DFT results

| crystal | space group | system | method | remark | result |
|---|---|---|---|---|---|
| BiRu2O5 | P-1 | - | r2SCAN+rVV10 | - | magnetic moment 0.00 μ_B/atom |
| N1 O1 P1 | P-1 | no spin | r2SCAN+rVV10 | - | crystallographic density Dx 2.72 g/cm^3; energy of cohesion 5.00 eV per atom |
| CoCr3Te6 | P-31c | - | r2SCAN | - | maximum local moment m_max 3.28 μ_B; saturation magnetisation μ_0M_s 0.44 T; Fermi-level spin polarization magnitude 82 %; magnetic energy difference ΔE = E_other − EFM (lowest-energy other order) 65 meV per magnetic atom |
| C15 HoRh2 | - | - | r2SCAN | - | crystallographic density Dx 11.87 g/cm^3; energy relative to competing phases -76 meV atom⁻¹; total density of states (TDOS) at EF 0.48 per eV per atom |
| Ba3 Ir1 O6 | P6_3/mmc | - | r2SCAN | the magnetic order is undecided | maximum local moment m_max 1.14 μ_B; saturation magnetisation μ_0M_s 0.00 T |
| tetragonal MnCuAs | P4/nmm | (001) surface | r2SCAN+rVV10 | - | work function φ 4.61 eV |
| Bi1 P1 Ta7 | Pmmn | - | r2SCAN+rVV10 | - | magnetic moment 0.00 μ_B/atom |
| Be1 Cs1 S3 V1 | P2_1/m | - | HSE06 | - | ΔHf -1.33 eV per atom |
| Ag1 Ge1 Sb2 | I-42d | - | r2SCAN+rVV10 | - | ΔHf 0.18 eV per atom |
| La2YRhO6 | P21/m | - | r2SCAN | - | crystallographic density Dx 6.78 g/cm^3; energy relative to competing phases 48 meV atom⁻¹; energy of cohesion 6.48 eV per atom |
| B2 Ru3 Ti1 | Pmm2 | - | r2SCAN | - | average volume per atom 11.2 Å³/atom |
| Fe8 Hf2 Ta1 Zr1 | P3m1 | - | r2SCAN | - | average volume per atom 14.4 Å³/atom |